Computed values

w-BN, -2.4% uniaxial strain along [1-100] by BLYP -> E_strain 10.28 meV/atom, uniaxial stress σ (positive in tension) -22.51 GPa
GaInAsSb (P3m1), +1.5% biaxial strain in the (11-20) plane, other dimensions held by r²SCAN -> E_strain 5.002 meV/atom, average in-plane stress (σ_xx + σ_yy)/2 (tensile > 0) 1.825 GPa
CGeSi (P3m1), -3% uniaxial strain along [0001] by HSE (remark: doubtful) -> E_strain 13.10 meV/atom
brownmillerite-type In2O5Sr2, -2.4% biaxial strain in the (100) plane by MACE-MPA-0 (machine-learned potential) -> E_strain 8.729 meV/atom, average in-plane stress (σ_xx + σ_yy)/2 (tensile > 0) -3.664 GPa
In3Al2P3Sb2 (R3m), +2.25% shear strain between [11-20] and [0001] by r²SCAN -> E_strain 1.164 meV/atom, shear stress 0.615 GPa
chalcopyrite AgInS2, +4.5% shear strain between [100] and [001] by GGA-PBEsol -> E_strain 3.488 meV/atom, shear stress 1.047 GPa
Ga2O5Zn2 (R3m), +3% biaxial strain in the (10-10) plane, other dimensions held by MACE-MPA-0 (machine-learned potential) -> E_strain 19.85 meV/atom, average in-plane stress (σ_xx + σ_yy)/2 (tensile > 0) 8.619 GPa
Cu2GeS2Se (Imm2), +0.5% biaxial strain in the (001) plane by MACE-MPA-0 (machine-learned potential) -> E_strain 0.224 meV/atom, average in-plane stress (σ_xx + σ_yy)/2 (tensile > 0) 0.363 GPa
anti-CdI2-type OTi2, +2% uniaxial strain along [1-100] by SevenNet-l3i5 (machine-learned potential) -> E_strain 4.074 meV/atom, uniaxial stress σ (positive in tension) 5.324 GPa
zinc-blende AlAs (F-43m), -1% biaxial strain in the (111) plane by PBEsol+D4 -> E_strain 2.315 meV/atom, average in-plane stress (σ_xx + σ_yy)/2 (tensile > 0) -1.672 GPa
Bi2O2Se (I4/mmm), +3% biaxial strain in the (110) plane by r²SCAN -> E_strain 15.74 meV/atom, average in-plane stress (σ_xx + σ_yy)/2 (tensile > 0) 4.455 GPa
MgS3Te2Zn4 (Imm2), -1% uniaxial strain along [100] by PET-OMat-S (machine-learned potential) -> E_strain 0.555 meV/atom, uniaxial stress σ (positive in tension) -0.724 GPa
CSi (Imm2), +1.5% biaxial strain in the (001) plane by GGA-PBEsol -> E_strain 7.585 meV/atom, average in-plane stress (σ_xx + σ_yy)/2 (tensile > 0) 7.104 GPa
NbP2 (C2/m), +3.6% uniaxial strain along [010], other dimensions held by r²SCAN+rVV10 -> E_strain 16.75 meV/atom, uniaxial stress σ (positive in tension) 8.815 GPa
Ag2CsF6Rh (R-3), +1.6% uniaxial strain along [11-20], other dimensions held by GGA-PBEsol -> E_strain 0.930 meV/atom, uniaxial stress σ (positive in tension) 1.055 GPa
K2CaCdSb2 (P-4m2), +1.2% uniaxial strain along [100] by PET-MAD-S 1.6 (machine-learned potential) -> E_strain 0.622 meV/atom, uniaxial stress σ (positive in tension) 0.486 GPa
AlGa3P4 (R3m), -1.6% uniaxial strain along [0001] by GGA-PBEsol -> E_strain 2.709 meV/atom, uniaxial stress σ (positive in tension) -2.524 GPa
La2PdSi3 (Pmm2), +2% biaxial strain in the (001) plane by PET-MAD-S 1.6 (machine-learned potential) -> E_strain 6.179 meV/atom, average in-plane stress (σ_xx + σ_yy)/2 (tensile > 0) 2.195 GPa
Ti3InN (Pm-3m), +2% biaxial strain in the (001) plane by r²SCAN+D3(BJ)-ATM+SOC -> E_strain 0.345 meV/atom, average in-plane stress (σ_xx + σ_yy)/2 (tensile > 0) 1.462 GPa
H4KPd2Rb3 (Amm2), -0.8% uniaxial strain along [010] by MACE-MPA-0 (machine-learned potential) -> E_strain 0.148 meV/atom, uniaxial stress σ (positive in tension) -0.255 GPa
ScGaAlN3 (I4mm), +1.6% uniaxial strain along [001] by vdW-DF-C09 -> E_strain 2.107 meV/atom, uniaxial stress σ (positive in tension) 4.207 GPa
OZn (R3m), +1.5% uniaxial strain along [0001] by GGA-PBEsol -> E_strain 1.022 meV/atom, uniaxial stress σ (positive in tension) 2.349 GPa
Mg5Se2Te3 (I-4m2), +1.6% uniaxial strain along [001], other dimensions held by TM -> E_strain 1.133 meV/atom, uniaxial stress σ (positive in tension) 0.771 GPa
BaSi2 (P6/mmm), -3% biaxial strain in the (11-20) plane, other dimensions held by MS-B86bl (remark: doubtful) -> E_strain 19.38 meV/atom
GaPPt5 (P4/mmm), -4.5% uniaxial strain along [110] by SevenNet-l3i5 (machine-learned potential) -> E_strain 23.50 meV/atom, uniaxial stress σ (positive in tension) -12.03 GPa
MgNi3S4 (P-43m), +1.5% shear strain between [001] and [110] by PET-OMat-S (machine-learned potential) -> E_strain 0.149 meV/atom, shear stress 0.190 GPa
In2Al5As4Bi3 (R3m), -0.8% uniaxial strain along [1-100] by MACE-MPA-0 (machine-learned potential) -> E_strain 0.253 meV/atom, uniaxial stress σ (positive in tension) -0.353 GPa
zinc-blende CdSe (F-43m), -1.5% biaxial strain in the (111) plane by r²SCAN -> E_strain 3.867 meV/atom, average in-plane stress (σ_xx + σ_yy)/2 (tensile > 0) -1.305 GPa
Mg3Zn2O5 (I4/mmm), +3.6% shear strain between [001] and [100] by GGA-PBEsol -> E_strain 4.424 meV/atom, shear stress 4.134 GPa
cubic AlN (F-43m), +2% biaxial strain in the (001) plane by TM -> E_strain 6.618 meV/atom, average in-plane stress (σ_xx + σ_yy)/2 (tensile > 0) 5.018 GPa
AlSe3TeTlZn (P1), -0.5% biaxial strain in the (001) plane by PET-MAD-S 1.6 (machine-learned potential) -> E_strain 0.281 meV/atom, average in-plane stress (σ_xx + σ_yy)/2 (tensile > 0) -0.316 GPa
HgMg3Se4 (P-43m), +0.8% biaxial strain in the (111) plane by PET-MAD-S 1.6 (machine-learned potential) -> E_strain 0.955 meV/atom, average in-plane stress (σ_xx + σ_yy)/2 (tensile > 0) 0.694 GPa